Calculated properties

compound, space group, system, functional, result
SrCaVO4, C2, -, r2SCAN+U, volume 12.6 Å³/atom
Pb2Mg5Se7, R-3m, -, r2SCAN+rVV10, Young's modulus 96 GPa
rhombohedral SrGeB2O6, R-3c, NM calculation, DFT-r2SCAN, density 4.27 g/cm³; cohesive energy 6.10 eV/atom
orthorhombic silver titanium oxide (Ag2TiO3), Imm2, -, r2SCAN+rVV10, magnetic moment 0.00 μB/atom
cubic potassium manganese iron fluoride (KMnFeF6), F-43m, -, DFT-PBE, largest atomic moment 3.96 μB; magnetisation 0.00 T; lead of parallel spins over the best other order -221 meV per magnetic atom
tetragonal lithium tungsten oxide (Li2WO4), I-4, -, DFT-r2SCAN, density 4.65 g/cm³; cohesive energy 5.58 eV/atom
monoclinic lanthanum ruthenium silicide (LaRuSi2), P21/m, -, DFT-r2SCAN, density 6.43 g/cm³; energy above competing phases -25 meV/atom; states at Fermi level 0.42 per eV per atom
monoclinic lanthanum nickel gallium oxide (La2NiGaO6), C2/m, -, r2SCAN+U, volume 11.7 Å³/atom
rhombohedral ZnRbP3O9, R3, -, an optimally tuned hybrid (PBE-based), tuned share of exact exchange at short range 36.0 %; spread of the Wannier function that it's tuned on 1.50 Å²
tetragonal IrSiO4, P-421m, -, DFT-PBE, shear modulus 145 GPa; Young's modulus 367 GPa
hexagonal potassium copper phosphide (KCuP), P63/mmc, -, DFT-r2SCAN, bulk modulus 49 GPa
NaNbSe2, P63/mmc, -, r2SCAN+rVV10, density 5.65 g/cm³; energy above competing phases 12 meV/atom; cohesive energy 4.52 eV/atom
rhombohedral Al3AsO6, R-3, -, r2SCAN+rVV10, computed least direct gap 4.97 eV
orthorhombic sodium zinc gold sulfide (NaZnAuS2), Pccm, -, r2SCAN+rVV10, density 5.47 g/cm³; energy above competing phases 83 meV/atom; cohesive energy 3.31 eV/atom
monoclinic rubidium gold sulfide (RbAuS3), C2/c, -, r2SCAN+rVV10, volume 26.2 Å³/atom
rhombohedral lanthanum thorium oxide (La2ThO5), R-3m, -, DFT-HSE06, computed least direct gap 5.70 eV; density 7.83 g/cm³; energy above competing phases 17 meV/atom